r²SCAN-D4//ωB97X-D3(BJ) run on gas-phase dissociation Mo(NtBu)2Cl2 → Mo(NtBu)Cl2 + NtBu (remark: not checked against measurements; the double hybrid and the other functionals disagree) finished: bond dissociation energy (BDE) at 0 K = 4.47 eV
transition-state theory on rev-vdW-DF2//r²SCAN+rVV10 run on bare TiN(100), reaction PhCOOH → C7H5O2* + H* (by O-H scission, with the H going to the surface's N; PhCOOH = benzoic acid), 1.16 nm² cell, gas at 10 Pa (remark: this method missed its lab check on sticking probabilities; a structure isn't fully relaxed; the path was followed in a higher electronic state; the product can fall back, so it assumes a further step that takes 1 s) finished: base-10 logarithm of the per-site net rate in s⁻¹ at 150 °C, assuming no competing reactions = 4.1, base-10 logarithm of the per-site net rate in s⁻¹ at 250 °C, assuming no competing reactions = 2.7, base-10 logarithm of the per-site net rate in s⁻¹ at 350 °C, assuming no competing reactions = 0.1, base-10 logarithm of the per-site net rate in s⁻¹ at 450 °C, assuming no competing reactions = -1.9
transition-state theory on HSE06-D3(BJ)//r²SCAN+rVV10 run on amorphous Al2O3 with 7.2 OH per nm², reaction OH* + APTES → C9H22NO3Si* + H2O (APTES = (3-aminopropyl)triethoxysilane), 1.11 nm² cell, gas at 10 Pa (remark: r2SCAN+rVV10 missed its lab check on sticking probabilities; a lower path may exist; crowded by its periodic images; one patch of a glass that a learned potential made; the slab has a lower form; with estimated vibrations) finished: base-10 logarithm of the per-site net rate in s⁻¹ at 150 °C, assuming no competing reactions = -6.1, base-10 logarithm of the per-site net rate in s⁻¹ at 250 °C, assuming no competing reactions = -2.6, base-10 logarithm of the per-site net rate in s⁻¹ at 350 °C, assuming no competing reactions = -0.4, base-10 logarithm of the per-site net rate in s⁻¹ at 450 °C, assuming no competing reactions = -0.4
HSE06 (relaxed in HSE06) run on an O vacancy in amorphous In-Ga-Zn oxide (In:Ga:Zn = 2:1:1), 171-atom sample no. 8, Fermi level at the conduction band minimum, against ½O2 (remark: a learned potential made the glass; not checked against measurements) finished: min. E_f over sites (charge state +2) = 1.73 eV, min. E_f over sites (charge state 0) = 2.33 eV
PBEsol on HSE06 geometries run on low quartz (silicon(IV) oxide), oxygen interstitial, charge -1, spin 1/2, about C1 symmetry, nucleus: O with 2 Si at 1.70 to 1.82 Å, part of the defect and with the most spin (remark: the sign means little, as η is near 1) finished: e²qQ/h for ¹⁷O = -6.69 MHz
HSE06 hybrid DFT run on zinc blende boron nitride, tantalum interstitial, chemical potentials referenced to the elemental phases (remark: a lower state may be missing; not converged with the cell's size; a hybrid suits this metal reservoir poorly; not checked against measurements) finished: E_form at the VBM (q = -1) = 24.61 eV
ωB97M-V//PBE0-D3(BJ) run on gas-phase reaction Rh(acac)(cod) + H2 → RhH(cod) + Hacac, acac: acetylacetonato, cod: 1,5-cyclooctadiene (remark: not checked against measurements) finished: ΔH(298 K) of reaction = 176.0 kJ mol⁻¹, ΔG_rxn at 298 K and 1 bar = 149 kJ mol⁻¹, ΔG_rxn at 500 K and 1 bar = 129 kJ mol⁻¹, ΔG_rxn at 700 K and 1 bar = 111 kJ mol⁻¹
scalar-relativistic ωB97M-V run on an isolated pair of neutral F and Xe atoms, lowest electronic state found, relative to the separate atoms (remark: not checked against measurements) finished: two-body interaction energy at 0.2 Å separation = 8770.5 eV, two-body interaction energy at 0.25 Å separation = 5403.4 eV, two-body interaction energy at 0.3 Å separation = 3577.1 eV, two-body interaction energy at 0.35 Å separation = 2497.0 eV, two-body interaction energy at 0.4 Å separation = 1787.1 eV, two-body interaction energy at 0.45 Å separation = 1293.4 eV
HSE06-D3(BJ)//r²SCAN+rVV10 run on H-covered 4H-SiC(000-1), neutral Ge atom on Si's site, 0.98 nm² cell (remark: its k-points omit Γ, so the gap may be too wide) finished: computed gap of the thin slab with its surface states (with Ge in the second atomic layer) = 3.71 eV, highest occupied level of the slab (with Ge in the second atomic layer, relative to vacuum) = -4.49 eV, lowest unoccupied level of the slab (with Ge in the second atomic layer, relative to vacuum) = -0.78 eV, computed gap of the thin slab with its surface states (with Ge in the fourth atomic layer) = 3.72 eV, highest occupied level of the slab (with Ge in the fourth atomic layer, relative to vacuum) = -4.49 eV, lowest unoccupied level of the slab (with Ge in the fourth atomic layer, relative to vacuum) = -0.78 eV
ωB97X-D3(BJ) run on gas-phase silylation reaction Ir(CH₂CHCH₂)(CO)₃ + Si₂H₆ → Ir(SiH₃)(CO)₃ + SiH₃CH₂CHCH₂ finished: d(Ir–Si) of the new bond in the first product = 2.44 Å, Mayer bond order of the first product's new iridium–silicon bond = 0.73, Hirshfeld charge q(Ir) in the first product = -0.10 e, Si–C internuclear separation for the new bond in the second-listed product = 1.88 Å, Mayer bond order of the new Si-C bond in the second product = 1.03, charge on the silicon centre in the second product by Hirshfeld partitioning = 0.31 e
r²SCAN-D4/SMD//B3LYP-D4 run on aqueous cleavage of the Si-O bond of Si(OH)3-OAs(OH)2 (a cluster model of arsenic-doped oxide) by water, neat H₂O, associative path, 3 added explicit H₂O (remark: this method missed its lab check; in ωB97M-V/SMD it lies below a neighboring minimum, so is no barrier from that side) finished: TS2 free energy referenced to the free reactants (H-transfer step, T = 25 °C) = 60.0 kJ mol⁻¹
transition-state theory on ωB97M-V//r²SCAN+rVV10 run on amorphous Si3N4 with 4.3 NH2 and 4.3 NH per nm², bis(ethylcyclopentadienyl)ruthenium adsorbed on a full inhibitor layer of 1,2,4-triazole (bound by triazole + NH2* → C2H2N3* + NH3; 3.4 per nm²), less one molecule per cell,, 1.16 nm² cell, gas at 10 Pa (remark: not checked against measurements; one patch of a glass that a learned potential made; the slab has a lower form; with estimated vibrations) finished: log10(θ) at adsorption-desorption equilibrium for the intact molecule, 250 °C, reactions ignored = -2.5
harmonic transition-state theory on r²SCAN+rVV10//rev-vdW-DF2 run on the reaction Cu(Me-amd)* → Cu* + Me-amd* on Al-terminated θ-CuAl2(001), Me-amd: N,N'-dimethylacetamidinate (remark: the same calculation in rev-vdW-DF2 missed its lab check on barriers; no saddle, as the path falls straight to the products) finished: log10 of the rate constant of the forward reaction in s⁻¹ at 200 °C = 7.1, log10 of the rate constant of the forward reaction in s⁻¹ at 300 °C = 7.9, log10 of the rate constant of the forward reaction in s⁻¹ at 400 °C = 8.4, common logarithm of the reaction probability per molecule striking the surface from the gas at 300 °C = 0.0
a mean-field microkinetic model on optB88-vdW//rev-vdW-DF2 (worse than guessing on published processes) run on thermal ALD of Ir on Ir(111) from Ir(CH2CHCH2)3, then HI, then H2, doses: 10 Pa for 2 s then 100 Pa for 10 s then 100 Pa for 10 s, with 5 s purges (remark: this model missed its lab check; the precursor already loosens a ligand as it lands; the model has no sink for the precursor's carbon, so any that stays limits growth; unlimited, CVD-like growth from an endless supply of gas, with solid C favoured) finished: net Ir GPC at 400 °C = 1.8 atoms/nm²
r²SCAN-D4//PBE0-D3(BJ) run on gas-phase reaction Ti(OiPr)4 + HF → TiF(OiPr)3 + iPrOH (remark: not checked against measurements; the reactants first form a complex; the barrier from the reactants' complex may be much higher) finished: ΔH‡ (298 K), one step, relative to separated reactants = -37.3 kJ mol⁻¹
r²SCAN+rVV10 run on a shorted capacitor of wurtzite GaN (0001) between Cr(110) electrodes, 8 cation planes thick, bcc Cr strained to fit the film, single domain (remark: not checked against measurements; an interface reacted; sensitive to spin; carriers spilled into the film in r2SCAN+rVV10, so barriers and fields reflect a pinned band edge, not the interface) finished: out-of-plane electric field in the film (negative when opposite to the polarization) = 8.4 MV/cm
r²SCAN+rVV10 run on OH-terminated amorphous InGaZnO₄ (6.9 OH nm⁻²), Ga atom (bonded to 3 C, and to O of the surface) of intact adsorbed GaMe3, adsorbed at a surface density of 0.86 × 10¹⁴ per cm² (remark: one small patch, and a learned potential made the glass; the surface is metastable, as it has a lower form; at best metastable, as a reacted form is lower) finished: min. Ga-C bond distance = 1.97 Å, largest bond length d(Ga–C) = 2.00 Å, d(Ga–O_surf) = 2.06 Å, vertical offset Δz from the highest non-H atom of the pre-adsorption surface = 1.7 Å
LAK + Boltzmann transport with a constant mean free path run on CsCl-type LuHg (Pm3̄m, cubic), r2SCAN-optimized geometry (remark: the same calculation in r2SCAN missed its lab check) finished: apparent carrier conc. n_Hall at 295 K (from magnitude of avg. R_H) = 6.35 ×10²² cm⁻³, Hall mobility at 295 K normalized to a 1 nm mean free path = 0.830 cm²/Vs
B2GP-PLYP-D3(BJ)//ωB97X-D3(BJ) run on gas-phase electron-impact dissociative ionization NbCl₄(NCO) + e⁻ → Cl⁺ + NbCl₃(NCO) + 2e⁻ (remark: not checked against measurements) finished: thermochemical threshold at 0 K = 16.02 eV
rev-vdW-DF2//r²SCAN+rVV10 run on H-terminated Si(100)-(2×1), one H per surface dimer atom, bis(2,4-dimethylpentadienyl)ruthenium adsorbed, 1.18 nm² supercell (remark: not checked against measurements; crowded by its periodic images) finished: molecular adsorption energy, E(surface + molecule) − E(surface) − E(molecule) = -0.58 eV
r2SCAN meta-GGA run on amorphous In-Ga-Zn oxide (In:Ga:Zn = 4:2:3), O atom (bonded to 1 In, 1 Ga and 2 Zn; 2.99 Å from the defect) at an O vacancy (charge +2; the missing O was bonded to 1 In, 1 Ga and 1 Zn; nearest metals Zn at 2.1 Å, Ga at 2.4 Å, In at 2.5 Å, In at 3.0 Å and Zn at 3.0 Å) (remark: not checked against measurements; a learned potential made the glass; without the cell's charged background, about 0.2 eV higher per unit of positive charge; with the core hole its sign may differ) finished: ΔE_B(O 1s, initial state) with respect to the pristine-film O average = 0.32 eV, O 1s binding energy shift in the initial-state approximation, relative to the same atom without the defect = 0.16 eV
r²SCAN+rVV10 run on tetragonal (P42/nmc) HfO₂ co-doped with 3.12 at.% Gd and 3.12 at.% Ta (cation basis), zero pressure, one Hf₃₀GdTaO₆₄ SQS (remark: the cell is held, and may deform if free; the atoms moved further after the cell was relaxed, which leaves some stress) finished: ⟨Z*⟩ of Gd = 4.03 e, ⟨Z*⟩ of Hf = 5.26 e, ⟨Z*⟩ of Ta = 6.13 e, ⟨Z*⟩ of O = -2.63 e
r²SCAN+rVV10 run on monoclinic (P21/c) Hf0.5Zr0.5O2 with Ga on 6.25% of the cation sites and Ta on 6.25% of the cation sites, stress-free, one quasi-random Hf14Zr14Ga2Ta2O64 cell finished: ρ = 8.020 g/cm^3, effective IR-active phonon frequency = 341 cm⁻¹
HSE06 on r²SCAN+rVV10 geometries run on polar Pca2₁ Hf₀.₅Zr₀.₅O₂ containing Y on 6.25% of cation sites together with compensating O-site vacancies on 1.56% of O sites, lattice-matched to the polar phase's (111) plane under -2% biaxial strain, own minimum-energy orientation, cation disorder from a single Hf₁₅Zr₁₅Y₂O₆₃ SQS (remark: not checked against measurements) finished: ΔE relative to the polar Pca2_1 film = -0.7 meV per formula unit